Calculated properties

When Sc2ZrSiO7 [Cmc21] is calculated with rigid-ion Morse (force field), the volume is 12.1 Å³/atom.